Relaxed structures from a DFT study of an adatom of Au on free-standing monolayer TiS3

They can include metastable forms and reference structures, such as a clean host or a free molecule. Learned potentials proposed many of the starting structures, and made any amorphous part.

A slab (AuS144Ti48, charge -1), relaxed in r2SCAN+rVV10:
193
Lattice="20.407 0 0 0 20.027 0 0 0 22" pbc="T T F"
S 6.806 1.49 7.842
S 10.211 1.491 7.834
S 13.616 1.49 7.842
S 6.801 3.526 7.846
S 10.211 3.527 7.835
S 13.621 3.526 7.846
S 10.211 16.48 7.843
S 10.21 18.516 7.832
S 0.007 1.471 7.9
S 3.402 1.489 7.863
S 17.019 1.489 7.863
S 0.007 3.506 7.891
S 3.396 3.524 7.878
S 17.025 3.524 7.878
S 0.007 6.479 7.895
S 3.402 6.487 7.884
S 6.804 6.491 7.874
S 10.211 6.493 7.87
S 13.617 6.491 7.874
S 17.02 6.487 7.884
S 0.007 8.514 7.892
S 3.401 8.522 7.89
S 6.803 8.526 7.877
S 10.211 8.528 7.87
S 13.619 8.526 7.877
S 17.021 8.522 7.89
S 0.007 11.491 7.903
S 3.4 11.492 7.892
S 6.803 11.489 7.879
S 10.211 11.485 7.876
S 13.619 11.489 7.88
S 17.022 11.492 7.892
S 0.007 13.526 7.9
S 3.403 13.527 7.895
S 6.805 13.524 7.883
S 10.211 13.52 7.875
S 13.616 13.524 7.883
S 17.018 13.527 7.895
S 0.007 16.495 7.921
S 3.396 16.492 7.9
S 6.793 16.488 7.86
S 13.628 16.488 7.861
S 17.025 16.492 7.9
S 0.007 18.53 7.906
S 3.4 18.528 7.897
S 6.795 18.523 7.864
S 13.626 18.523 7.864
S 17.021 18.528 7.898
Ti 8.513 2.506 9.34
Ti 11.908 2.506 9.34
Ti 8.515 17.504 9.346
Ti 11.906 17.504 9.346
Ti 1.719 2.497 9.389
Ti 5.116 2.506 9.36
Ti 15.306 2.506 9.36
Ti 18.702 2.497 9.389
Ti 1.706 7.498 9.397
Ti 5.107 7.503 9.384
Ti 8.509 7.507 9.373
Ti 11.912 7.507 9.373
Ti 15.315 7.503 9.384
Ti 18.715 7.498 9.397
Ti 1.708 12.508 9.404
Ti 5.109 12.506 9.39
Ti 8.51 12.504 9.379
Ti 11.911 12.504 9.379
Ti 15.313 12.506 9.39
Ti 18.714 12.508 9.404
Ti 1.717 17.519 9.404
Ti 5.117 17.51 9.387
Ti 15.304 17.51 9.387
Ti 18.704 17.52 9.405
S 5.126 0.004 10.245
S 15.295 0.004 10.246
S 8.522 20.022 10.212
S 11.899 20.022 10.212
S 1.703 4.982 10.294
S 5.105 5 10.27
S 8.509 5.006 10.252
S 11.912 5.006 10.252
S 15.316 5 10.27
S 18.719 4.982 10.294
S 1.705 10.001 10.292
S 5.106 10.004 10.282
S 8.509 10.006 10.274
S 11.913 10.006 10.274
S 15.316 10.004 10.282
S 18.716 10.001 10.292
S 1.703 15.019 10.31
S 5.105 15.012 10.283
S 8.509 15.008 10.262
S 11.913 15.008 10.262
S 15.316 15.012 10.283
S 18.718 15.019 10.31
S 1.749 20.002 10.269
S 18.673 20.002 10.269
S 3.427 2.486 11.145
S 6.82 2.503 11.118
S 10.211 2.506 11.107
S 13.601 2.503 11.118
S 16.994 2.486 11.145
S 6.811 7.502 11.145
S 10.211 7.505 11.138
S 13.611 7.502 11.145
S 10.211 12.509 11.145
S 6.827 17.513 11.127
S 10.21 17.515 11.114
S 13.594 17.513 11.127
S 0.007 2.472 11.168
S 0.007 7.492 11.164
S 3.41 7.495 11.157
S 17.011 7.495 11.157
S 0.007 12.505 11.172
S 3.412 12.506 11.163
S 6.812 12.508 11.15
S 13.609 12.508 11.151
S 17.009 12.506 11.163
S 0.007 17.534 11.199
S 3.413 17.52 11.184
S 17.008 17.52 11.184
Ti 0.008 19.978 11.887
Ti 6.865 0.019 11.992
Ti 10.21 0.017 11.989
Ti 13.555 0.02 11.992
Ti 6.815 5 12.026
Ti 10.211 5.003 12.017
Ti 13.607 5 12.026
Ti 6.811 10.003 12.043
Ti 10.211 10.006 12.038
Ti 13.61 10.003 12.043
Ti 6.819 15.014 12.039
Ti 10.211 15.018 12.027
Ti 13.602 15.014 12.039
Ti 3.512 19.983 12.039
Ti 16.91 19.983 12.039
Ti 0.007 4.988 12.073
Ti 3.412 4.987 12.051
Ti 17.009 4.987 12.051
Ti 0.007 9.995 12.061
Ti 3.41 9.997 12.053
Ti 17.011 9.997 12.053
Ti 0.007 14.979 12.08
Ti 3.424 14.999 12.059
Ti 16.997 14.999 12.06
S 1.752 0.975 13.415
S 18.669 0.977 13.414
S 8.523 1.024 13.52
S 11.898 1.024 13.52
S 5.129 3.962 13.524
S 8.517 3.979 13.521
S 11.904 3.979 13.521
S 15.293 3.961 13.524
S 1.71 6.018 13.542
S 8.513 6.015 13.529
S 11.908 6.015 13.529
S 18.711 6.018 13.541
S 5.116 8.975 13.543
S 8.513 8.987 13.544
S 11.908 8.987 13.544
S 15.305 8.974 13.543
S 8.511 11.023 13.543
S 11.91 11.023 13.543
S 5.132 13.982 13.544
S 8.52 14.001 13.537
S 11.902 14.002 13.538
S 15.289 13.982 13.544
S 8.512 16.038 13.538
S 11.909 16.038 13.538
S 5.282 18.98 13.481
S 8.554 19.016 13.489
S 11.866 19.016 13.489
S 15.138 18.98 13.48
S 5.133 0.981 13.561
S 15.288 0.981 13.562
S 1.722 3.98 13.588
S 18.699 3.98 13.588
S 5.113 5.997 13.555
S 15.309 5.996 13.555
S 1.712 8.98 13.564
S 18.709 8.98 13.565
S 1.709 11.015 13.559
S 5.111 11.01 13.559
S 15.311 11.01 13.559
S 18.713 11.015 13.559
S 1.725 13.972 13.574
S 18.697 13.972 13.575
S 1.713 16.011 13.578
S 5.109 16.017 13.567
S 15.312 16.017 13.567
S 18.708 16.011 13.579
Au 0.004 18.473 14.121
S 2.218 19.12 14.165
S 18.199 19.125 14.168

A slab (AuS144Ti48, charge -1), relaxed in r2SCAN+rVV10:
193
Lattice="20.407 0 0 0 20.027 0 0 0 22" pbc="T T F"
S 6.802 1.49 7.838
S 10.207 1.492 7.83
S 13.612 1.491 7.838
S 6.797 3.526 7.842
S 10.206 3.528 7.831
S 13.616 3.526 7.842
S 10.205 16.481 7.839
S 10.206 18.517 7.828
S 0.003 1.472 7.896
S 3.398 1.489 7.859
S 17.014 1.489 7.86
S 0.003 3.507 7.887
S 3.392 3.525 7.873
S 17.021 3.524 7.873
S 0.003 6.48 7.89
S 3.397 6.488 7.879
S 6.8 6.492 7.869
S 10.206 6.493 7.865
S 13.613 6.492 7.869
S 17.015 6.487 7.88
S 0.003 8.515 7.887
S 3.396 8.523 7.885
S 6.798 8.527 7.872
S 10.207 8.528 7.865
S 13.614 8.527 7.872
S 17.016 8.522 7.885
S 0.003 11.493 7.898
S 3.395 11.494 7.888
S 6.798 11.49 7.875
S 10.206 11.486 7.871
S 13.614 11.489 7.874
S 17.017 11.493 7.887
S 0.003 13.528 7.896
S 3.399 13.529 7.891
S 6.801 13.525 7.878
S 10.206 13.521 7.87
S 13.612 13.524 7.878
S 17.013 13.528 7.891
S 0.003 16.497 7.917
S 3.391 16.493 7.896
S 6.788 16.489 7.857
S 13.622 16.488 7.855
S 17.02 16.492 7.893
S 0.002 18.531 7.903
S 3.396 18.529 7.894
S 6.791 18.525 7.861
S 13.62 18.524 7.859
S 17.016 18.528 7.892
Ti 8.509 2.507 9.336
Ti 11.904 2.507 9.336
Ti 8.51 17.505 9.342
Ti 11.901 17.504 9.342
Ti 1.715 2.498 9.384
Ti 5.111 2.506 9.355
Ti 15.302 2.507 9.356
Ti 18.698 2.498 9.385
Ti 1.702 7.499 9.392
Ti 5.102 7.504 9.379
Ti 8.505 7.508 9.368
Ti 11.908 7.508 9.368
Ti 15.31 7.504 9.379
Ti 18.711 7.499 9.392
Ti 1.703 12.51 9.399
Ti 5.104 12.507 9.385
Ti 8.505 12.505 9.374
Ti 11.907 12.505 9.374
Ti 15.308 12.506 9.385
Ti 18.709 12.509 9.399
Ti 1.712 17.521 9.401
Ti 5.112 17.512 9.384
Ti 15.299 17.51 9.381
Ti 18.699 17.52 9.4
S 5.122 0.006 10.242
S 15.29 0.004 10.241
S 8.505 5.006 10.247
S 11.908 5.006 10.248
S 8.518 20.022 10.209
S 11.895 20.022 10.209
S 1.699 4.983 10.289
S 5.101 5.001 10.265
S 15.312 5.001 10.265
S 18.715 4.983 10.289
S 1.701 10.002 10.287
S 5.101 10.006 10.277
S 8.504 10.007 10.269
S 11.908 10.006 10.268
S 15.311 10.005 10.277
S 18.711 10.002 10.287
S 1.699 15.02 10.306
S 5.1 15.014 10.279
S 8.504 15.009 10.258
S 11.908 15.008 10.257
S 15.311 15.012 10.278
S 18.713 15.02 10.305
S 1.743 20.002 10.266
S 18.667 20.004 10.264
S 3.424 2.488 11.14
S 6.816 2.504 11.113
S 10.207 2.507 11.103
S 13.597 2.504 11.114
S 16.99 2.487 11.141
S 6.806 7.503 11.14
S 10.206 7.506 11.133
S 13.606 7.502 11.14
S 6.808 12.509 11.146
S 10.206 12.51 11.14
S 13.604 12.509 11.145
S 6.823 17.514 11.124
S 10.206 17.516 11.11
S 13.59 17.513 11.123
S 0.004 2.474 11.164
S 0.003 7.493 11.159
S 3.406 7.496 11.151
S 17.007 7.496 11.152
S 0.002 12.506 11.167
S 3.408 12.507 11.158
S 17.004 12.506 11.158
S 0.001 17.535 11.195
S 3.408 17.522 11.182
S 17.002 17.519 11.178
Ti 0 19.98 11.883
Ti 6.862 0.022 11.988
Ti 10.207 0.018 11.985
Ti 13.552 0.019 11.988
Ti 3.408 4.988 12.046
Ti 6.811 5.001 12.021
Ti 10.206 5.004 12.012
Ti 13.602 5 12.022
Ti 17.005 4.988 12.046
Ti 3.405 9.998 12.048
Ti 6.807 10.004 12.038
Ti 10.206 10.007 12.033
Ti 13.606 10.004 12.038
Ti 17.007 9.998 12.048
Ti 6.814 15.015 12.035
Ti 10.206 15.019 12.023
Ti 13.597 15.015 12.034
Ti 3.506 19.987 12.036
Ti 16.904 19.981 12.035
Ti 0.004 4.989 12.068
Ti 0.003 9.996 12.056
Ti 0.002 14.98 12.075
Ti 3.419 15.001 12.056
Ti 16.992 15 12.054
S 1.742 0.985 13.405
S 18.659 0.973 13.414
S 8.518 1.026 13.516
S 11.893 1.025 13.516
S 5.125 3.963 13.519
S 8.513 3.981 13.516
S 11.9 3.981 13.517
S 15.29 3.961 13.519
S 1.706 6.022 13.534
S 8.508 6.016 13.525
S 11.904 6.016 13.524
S 18.707 6.018 13.537
S 5.112 8.975 13.538
S 8.509 8.988 13.539
S 11.904 8.988 13.54
S 15.301 8.974 13.537
S 8.507 11.023 13.538
S 11.905 11.024 13.538
S 5.128 13.983 13.541
S 8.515 14.002 13.533
S 11.897 14.002 13.533
S 15.284 13.981 13.538
S 8.508 16.038 13.534
S 11.905 16.038 13.533
S 5.282 18.982 13.476
S 8.552 19.018 13.484
S 11.864 19.016 13.485
S 15.137 18.979 13.478
S 5.125 0.982 13.561
S 15.282 0.98 13.556
S 1.719 3.984 13.587
S 18.696 3.98 13.582
S 5.108 5.998 13.55
S 15.304 5.997 13.551
S 1.708 8.982 13.561
S 18.704 8.98 13.559
S 1.704 11.018 13.551
S 5.106 11.011 13.554
S 15.306 11.01 13.555
S 18.708 11.015 13.554
S 1.719 13.975 13.572
S 18.69 13.973 13.569
S 1.707 16.014 13.573
S 5.104 16.018 13.564
S 15.308 16.017 13.563
S 18.705 16.012 13.574
Au 0.018 18.474 14.118
S 2.225 19.141 14.172
S 18.206 19.111 14.156

A slab (AuS144Ti48, charge -2, net moment 1 μB), relaxed in r2SCAN+rVV10:
193
Lattice="20.407 0 0 0 20.027 0 0 0 22" pbc="T T F"
S 6.797 1.49 7.839
S 10.202 1.491 7.831
S 13.607 1.49 7.838
S 6.791 3.527 7.846
S 10.201 3.528 7.834
S 13.611 3.527 7.846
S 10.2 16.479 7.846
S 10.201 18.516 7.832
S 3.394 1.49 7.858
S 17.009 1.489 7.859
S 20.405 1.473 7.894
S 3.387 3.526 7.876
S 17.015 3.525 7.875
S 20.405 3.508 7.889
S 3.392 6.486 7.882
S 6.795 6.49 7.872
S 10.201 6.491 7.869
S 13.608 6.489 7.872
S 17.01 6.485 7.882
S 20.405 6.478 7.893
S 3.392 8.522 7.885
S 6.793 8.526 7.873
S 10.201 8.527 7.866
S 13.609 8.525 7.873
S 17.011 8.521 7.885
S 20.405 8.514 7.887
S 3.39 11.492 7.89
S 6.793 11.489 7.878
S 10.2 11.485 7.875
S 13.608 11.488 7.877
S 17.011 11.491 7.89
S 20.404 11.491 7.9
S 3.393 13.528 7.894
S 6.795 13.525 7.882
S 10.201 13.521 7.874
S 13.607 13.524 7.882
S 17.008 13.527 7.893
S 20.404 13.527 7.898
S 3.387 16.49 7.901
S 6.783 16.487 7.863
S 13.618 16.486 7.861
S 17.016 16.489 7.899
S 20.404 16.494 7.921
S 3.391 18.527 7.895
S 6.786 18.524 7.864
S 13.616 18.523 7.863
S 17.011 18.526 7.894
S 20.405 18.53 7.903
Ti 8.503 2.507 9.341
Ti 11.9 2.507 9.341
Ti 8.505 17.504 9.35
Ti 11.897 17.504 9.349
Ti 1.709 2.497 9.388
Ti 5.105 2.506 9.361
Ti 15.298 2.506 9.361
Ti 18.693 2.497 9.387
Ti 1.697 7.498 9.396
Ti 5.097 7.502 9.384
Ti 8.499 7.506 9.374
Ti 11.903 7.506 9.373
Ti 15.306 7.502 9.384
Ti 18.706 7.497 9.396
Ti 1.697 12.51 9.404
Ti 5.098 12.507 9.392
Ti 8.5 12.506 9.381
Ti 11.902 12.505 9.38
Ti 15.304 12.506 9.39
Ti 18.704 12.509 9.404
Ti 1.706 17.52 9.405
Ti 5.105 17.511 9.39
Ti 15.297 17.51 9.388
Ti 18.695 17.52 9.405
S 5.117 0.004 10.247
S 15.284 0.003 10.245
S 8.513 20.022 10.214
S 11.89 20.022 10.214
S 1.694 4.984 10.293
S 5.096 5.001 10.27
S 8.5 5.006 10.253
S 11.903 5.006 10.253
S 15.308 5.001 10.27
S 18.71 4.984 10.293
S 1.696 10.001 10.29
S 5.096 10.005 10.281
S 8.499 10.005 10.273
S 11.903 10.005 10.273
S 15.306 10.004 10.281
S 18.706 10.001 10.29
S 1.693 15.017 10.311
S 5.095 15.012 10.286
S 8.499 15.007 10.265
S 11.903 15.007 10.264
S 15.306 15.011 10.284
S 18.708 15.017 10.31
S 1.74 20.003 10.265
S 18.66 20.004 10.265
S 3.416 2.488 11.144
S 6.81 2.505 11.117
S 10.202 2.507 11.106
S 13.593 2.505 11.117
S 16.987 2.488 11.144
S 6.801 7.502 11.144
S 10.201 7.505 11.138
S 13.601 7.502 11.144
S 10.201 12.508 11.145
S 6.817 17.513 11.129
S 10.201 17.515 11.115
S 13.586 17.512 11.127
S -0.002 2.475 11.168
S 3.401 7.496 11.155
S 17.002 7.495 11.155
S 20.405 7.492 11.162
S 3.402 12.505 11.163
S 6.802 12.507 11.151
S 13.6 12.507 11.15
S 17 12.504 11.162
S 20.404 12.504 11.172
S 3.401 17.52 11.185
S 17 17.518 11.183
S 20.405 17.536 11.199
Ti 20.404 19.987 11.886
Ti 6.851 0.021 11.99
Ti 10.202 0.018 11.988
Ti 13.552 0.019 11.99
Ti 6.805 4.999 12.027
Ti 10.202 5.003 12.018
Ti 13.598 4.999 12.027
Ti 6.801 10.003 12.04
Ti 10.201 10.006 12.035
Ti 13.601 10.003 12.04
Ti 17.002 9.997 12.05
Ti 6.807 15.015 12.042
Ti 10.201 15.019 12.03
Ti 13.594 15.015 12.041
Ti 3.492 19.985 12.041
Ti 16.908 19.982 12.039
Ti -0.002 4.988 12.073
Ti 3.403 4.987 12.051
Ti 17.001 4.986 12.05
Ti 3.4 9.997 12.05
Ti 20.404 9.995 12.058
Ti 3.411 15 12.063
Ti 16.989 15 12.061
Ti 20.404 14.98 12.082
S 1.74 0.982 13.419
S 18.657 0.976 13.424
S 8.513 1.025 13.521
S 11.889 1.024 13.52
S 5.12 3.96 13.528
S 8.508 3.979 13.525
S 11.895 3.979 13.525
S 15.284 3.96 13.527
S 1.701 6.02 13.543
S 8.503 6.015 13.533
S 11.899 6.015 13.533
S 18.703 6.018 13.545
S 5.106 8.973 13.541
S 8.503 8.986 13.543
S 11.899 8.986 13.543
S 15.296 8.973 13.541
S 8.501 11.023 13.543
S 11.901 11.023 13.543
S 8.509 14.002 13.544
S 11.892 14.002 13.543
S 15.28 13.981 13.55
S 8.502 16.038 13.546
S 11.9 16.038 13.545
S 5.274 18.98 13.482
S 8.546 19.017 13.489
S 11.859 19.016 13.489
S 15.132 18.979 13.483
S 5.122 0.981 13.566
S 15.277 0.98 13.563
S 1.714 3.982 13.595
S 18.69 3.979 13.592
S 5.102 5.996 13.56
S 15.3 5.995 13.56
S 1.703 8.98 13.564
S 18.699 8.978 13.562
S 1.699 11.016 13.556
S 5.1 11.01 13.559
S 15.302 11.01 13.558
S 18.703 11.015 13.557
S 1.713 13.973 13.585
S 5.121 13.982 13.551
S 18.686 13.972 13.583
S 1.702 16.012 13.587
S 5.098 16.017 13.577
S 15.304 16.017 13.575
S 18.698 16.01 13.586
Au 0.003 18.464 14.114
S 2.214 19.129 14.169
S 18.195 19.116 14.164

A slab (AuS144Ti48, charge +1), relaxed in rev-vdW-DF2:
193
Lattice="20.3789 0 0 0 19.9702 0 0 0 22" pbc="T T F"
S 3.393 1.471 7.831
S 6.793 1.473 7.811
S 10.19 1.473 7.806
S 13.586 1.473 7.811
S 16.986 1.471 7.831
S 6.784 3.529 7.816
S 10.19 3.529 7.803
S 13.596 3.529 7.816
S 6.789 6.46 7.848
S 10.189 6.461 7.844
S 13.59 6.459 7.848
S 6.785 8.514 7.849
S 10.19 8.516 7.841
S 13.595 8.514 7.849
S 10.189 13.493 7.848
S 6.777 16.426 7.842
S 10.189 16.418 7.823
S 13.601 16.426 7.842
S 6.774 18.482 7.84
S 10.189 18.475 7.805
S 13.604 18.482 7.839
S 0 1.453 7.871
S 0.001 3.508 7.873
S 3.381 3.526 7.855
S 17 3.526 7.855
S 0 6.446 7.868
S 3.392 6.455 7.857
S 16.987 6.455 7.856
S 0 8.501 7.871
S 3.386 8.51 7.867
S 16.993 8.509 7.867
S 0 11.442 7.877
S 3.39 11.444 7.867
S 6.787 11.441 7.856
S 10.189 11.438 7.852
S 13.592 11.441 7.855
S 16.989 11.443 7.866
S 0 13.497 7.874
S 3.392 13.499 7.87
S 6.789 13.496 7.856
S 13.59 13.496 7.856
S 16.987 13.498 7.869
S 0 16.431 7.889
S 3.39 16.43 7.876
S 16.989 16.429 7.875
S 0 18.486 7.886
S 3.387 18.486 7.876
S 16.992 18.486 7.875
Ti 5.105 2.499 9.323
Ti 8.495 2.501 9.305
Ti 11.884 2.501 9.305
Ti 15.275 2.499 9.323
Ti 8.491 7.487 9.341
Ti 11.889 7.487 9.341
Ti 8.491 12.467 9.349
Ti 11.887 12.467 9.349
Ti 8.497 17.453 9.316
Ti 11.882 17.453 9.316
Ti 1.711 2.485 9.361
Ti 18.669 2.485 9.36
Ti 1.697 7.473 9.368
Ti 5.093 7.481 9.353
Ti 15.286 7.481 9.353
Ti 18.682 7.473 9.368
Ti 1.698 12.468 9.373
Ti 5.095 12.468 9.36
Ti 15.284 12.467 9.36
Ti 18.68 12.468 9.373
Ti 1.708 17.461 9.373
Ti 5.103 17.458 9.363
Ti 15.276 17.458 9.362
Ti 18.671 17.461 9.373
S 5.112 0.009 10.215
S 15.268 0.009 10.214
S 5.091 4.984 10.241
S 8.491 4.989 10.222
S 11.889 4.989 10.222
S 15.288 4.984 10.241
S 8.49 9.977 10.246
S 11.889 9.977 10.246
S 8.49 14.967 10.237
S 11.889 14.967 10.237
S 1.734 19.942 10.242
S 18.644 19.943 10.241
S 8.503 19.964 10.182
S 11.878 19.964 10.182
S 1.694 4.962 10.269
S 18.686 4.962 10.268
S 1.696 9.969 10.266
S 5.092 9.975 10.255
S 15.287 9.975 10.255
S 18.683 9.969 10.266
S 1.695 14.971 10.281
S 5.092 14.971 10.258
S 15.286 14.97 10.257
S 18.684 14.971 10.281
S 3.424 2.474 11.123
S 6.807 2.492 11.097
S 10.19 2.495 11.086
S 13.573 2.492 11.097
S 16.956 2.474 11.123
S 0 7.466 11.148
S 3.4 7.47 11.14
S 6.795 7.478 11.126
S 10.19 7.482 11.12
S 13.584 7.478 11.126
S 16.979 7.47 11.14
S 3.401 12.468 11.146
S 6.796 12.472 11.134
S 10.189 12.474 11.128
S 13.583 12.472 11.134
S 16.978 12.468 11.146
S 6.81 17.463 11.113
S 10.189 17.466 11.099
S 13.568 17.463 11.112
S 0.001 2.463 11.15
S 0 12.466 11.154
S -0.001 17.468 11.183
S 3.39 17.467 11.169
S 16.987 17.466 11.168
Ti -0.001 19.886 11.875
Ti 6.854 0.016 11.975
Ti 10.19 0.013 11.973
Ti 13.526 0.016 11.975
Ti 3.402 4.972 12.037
Ti 6.8 4.985 12.009
Ti 10.19 4.988 12
Ti 13.58 4.985 12.009
Ti 16.978 4.972 12.037
Ti 0 9.964 12.049
Ti 3.399 9.967 12.041
Ti 6.795 9.972 12.03
Ti 10.19 9.975 12.025
Ti 13.584 9.972 12.029
Ti 16.98 9.966 12.041
Ti 3.412 14.954 12.046
Ti 6.803 14.968 12.027
Ti 10.189 14.972 12.016
Ti 13.576 14.968 12.027
Ti 16.966 14.954 12.045
Ti 3.507 19.925 12.013
Ti 16.872 19.925 12.012
Ti 0 4.969 12.062
Ti 0 14.937 12.063
S 1.736 0.992 13.356
S 18.641 0.989 13.359
S 5.114 0.988 13.537
S 8.503 1.034 13.493
S 11.875 1.033 13.493
S 15.264 0.988 13.535
S 5.118 3.934 13.503
S 15.262 3.934 13.503
S 8.5 3.955 13.502
S 11.88 3.955 13.502
S 1.703 6.015 13.517
S 5.101 5.989 13.537
S 8.495 6.01 13.506
S 11.884 6.01 13.506
S 15.278 5.989 13.536
S 18.677 6.014 13.518
S 5.103 8.932 13.523
S 8.495 8.947 13.527
S 11.884 8.946 13.526
S 15.276 8.932 13.522
S 1.7 10.997 13.538
S 5.097 10.987 13.544
S 8.493 11.002 13.525
S 11.886 11.002 13.525
S 15.282 10.987 13.544
S 18.68 10.997 13.538
S 5.117 13.924 13.523
S 8.501 13.945 13.52
S 11.878 13.945 13.52
S 15.26 13.924 13.522
S 8.494 16.002 13.522
S 11.886 16.002 13.522
S 5.27 18.908 13.455
S 8.538 18.946 13.469
S 11.845 18.946 13.469
S 15.113 18.907 13.455
S 1.715 3.956 13.58
S 18.665 3.955 13.579
S 1.704 8.942 13.551
S 18.675 8.942 13.55
S 1.713 13.924 13.555
S 18.664 13.924 13.555
S 1.703 15.984 13.555
S 5.095 15.98 13.554
S 15.285 15.98 13.554
S 18.676 15.983 13.554
Au 0.006 18.449 14.172
S 2.232 19.102 14.197
S 18.155 19.092 14.188

A slab (AuS144Ti48, net moment 1 μB), relaxed in rev-vdW-DF2:
193
Lattice="20.3789 0 0 0 19.9702 0 0 0 22" pbc="T T F"
S 3.392 1.47 7.838
S 6.792 1.472 7.817
S 10.19 1.472 7.812
S 13.587 1.472 7.817
S 16.987 1.47 7.837
S 6.784 3.529 7.822
S 10.19 3.529 7.809
S 13.596 3.529 7.822
S 10.19 6.46 7.849
S 10.19 8.516 7.846
S 6.777 16.427 7.842
S 10.189 16.418 7.823
S 13.601 16.426 7.841
S 6.776 18.484 7.844
S 10.189 18.476 7.809
S 13.602 18.483 7.842
S 0 1.452 7.878
S 0 3.508 7.875
S 3.381 3.526 7.859
S 16.998 3.527 7.859
S 0 6.445 7.875
S 3.391 6.454 7.862
S 6.789 6.459 7.853
S 13.59 6.458 7.853
S 16.988 6.454 7.862
S 0 8.501 7.875
S 3.387 8.51 7.872
S 6.785 8.515 7.854
S 13.595 8.514 7.854
S 16.992 8.51 7.872
S 0 11.442 7.882
S 3.389 11.444 7.871
S 6.786 11.441 7.859
S 10.189 11.438 7.856
S 13.592 11.441 7.859
S 16.99 11.444 7.87
S 0 13.498 7.879
S 3.392 13.501 7.875
S 6.789 13.498 7.862
S 10.189 13.494 7.853
S 13.59 13.497 7.861
S 16.987 13.5 7.875
S 0 16.432 7.895
S 3.388 16.431 7.879
S 16.991 16.43 7.877
S 0 18.488 7.89
S 3.387 18.488 7.881
S 16.991 18.488 7.879
Ti 5.103 2.498 9.331
Ti 8.495 2.499 9.313
Ti 11.885 2.499 9.313
Ti 15.276 2.498 9.332
Ti 8.49 7.486 9.348
Ti 11.889 7.486 9.348
Ti 8.497 17.454 9.322
Ti 11.881 17.454 9.322
Ti 1.71 2.485 9.367
Ti 18.669 2.486 9.367
Ti 1.697 7.474 9.376
Ti 5.093 7.481 9.36
Ti 15.287 7.481 9.36
Ti 18.682 7.474 9.376
Ti 1.698 12.47 9.381
Ti 5.095 12.469 9.367
Ti 8.491 12.468 9.355
Ti 11.887 12.468 9.355
Ti 15.284 12.468 9.366
Ti 18.68 12.47 9.38
Ti 1.708 17.464 9.381
Ti 5.103 17.459 9.367
Ti 15.275 17.459 9.365
Ti 18.671 17.464 9.38
S 5.112 0.006 10.221
S 15.267 0.006 10.22
S 5.091 4.985 10.247
S 8.491 4.99 10.228
S 11.889 4.99 10.228
S 15.289 4.985 10.247
S 8.49 14.966 10.241
S 11.889 14.966 10.24
S 1.735 19.944 10.248
S 18.643 19.944 10.247
S 8.503 19.963 10.188
S 11.877 19.963 10.188
S 1.693 4.965 10.274
S 18.686 4.965 10.274
S 1.696 9.97 10.271
S 5.092 9.975 10.26
S 8.49 9.976 10.251
S 11.889 9.976 10.251
S 15.287 9.975 10.26
S 18.683 9.97 10.271
S 1.695 14.972 10.287
S 5.092 14.969 10.262
S 15.286 14.969 10.261
S 18.684 14.972 10.286
S 3.421 2.477 11.13
S 6.805 2.494 11.103
S 10.19 2.497 11.092
S 13.574 2.494 11.103
S 16.959 2.476 11.13
S 3.4 7.471 11.145
S 6.795 7.479 11.132
S 10.19 7.483 11.125
S 13.584 7.479 11.132
S 16.979 7.471 11.145
S 6.796 12.472 11.139
S 10.189 12.474 11.133
S 13.582 12.472 11.138
S 6.811 17.463 11.117
S 10.189 17.466 11.103
S 13.568 17.463 11.116
S 0 2.466 11.157
S 0 7.468 11.153
S 0 12.467 11.159
S 3.401 12.469 11.151
S 16.978 12.468 11.15
S -0.001 17.47 11.189
S 3.395 17.467 11.173
S 16.982 17.466 11.171
Ti 20.377 19.893 11.882
Ti 6.852 0.018 11.98
Ti 10.19 0.014 11.978
Ti 13.528 0.017 11.98
Ti 3.401 4.971 12.041
Ti 6.799 4.984 12.013
Ti 10.19 4.987 12.004
Ti 13.58 4.984 12.014
Ti 16.978 4.971 12.041
Ti 3.398 9.968 12.044
Ti 6.795 9.973 12.032
Ti 10.189 9.976 12.027
Ti 13.584 9.973 12.032
Ti 16.98 9.968 12.044
Ti 3.412 14.957 12.049
Ti 6.803 14.97 12.03
Ti 10.189 14.974 12.018
Ti 13.576 14.97 12.029
Ti 16.966 14.956 12.048
Ti 3.504 19.928 12.022
Ti 16.875 19.927 12.021
Ti 0 4.969 12.066
Ti 0 9.965 12.052
Ti 0 14.94 12.068
S 1.736 0.996 13.374
S 18.64 0.993 13.377
S 5.118 0.988 13.549
S 8.505 1.034 13.504
S 11.874 1.033 13.504
S 15.26 0.988 13.547
S 5.117 3.933 13.508
S 15.263 3.933 13.508
S 8.499 3.954 13.507
S 11.88 3.954 13.507
S 1.702 6.016 13.523
S 5.1 5.989 13.544
S 8.495 6.01 13.513
S 11.884 6.01 13.513
S 15.279 5.989 13.544
S 18.677 6.015 13.524
S 5.103 8.932 13.527
S 8.494 8.947 13.531
S 11.884 8.946 13.531
S 15.276 8.932 13.527
S 1.7 10.999 13.544
S 5.097 10.988 13.55
S 8.493 11.003 13.53
S 11.886 11.003 13.53
S 15.282 10.988 13.549
S 18.679 10.999 13.544
S 5.117 13.924 13.528
S 8.501 13.946 13.525
S 11.878 13.946 13.525
S 15.26 13.924 13.527
S 8.494 16.004 13.526
S 11.885 16.004 13.526
S 5.269 18.909 13.463
S 8.537 18.947 13.476
S 11.845 18.946 13.476
S 15.113 18.908 13.463
S 1.715 3.956 13.586
S 18.664 3.955 13.585
S 1.703 8.943 13.556
S 18.675 8.942 13.556
S 1.714 13.925 13.561
S 18.663 13.925 13.561
S 1.704 15.985 13.561
S 5.095 15.981 13.56
S 15.283 15.981 13.558
S 18.674 15.985 13.56
Au 0.007 18.45 14.177
S 2.234 19.097 14.191
S 18.154 19.084 14.18
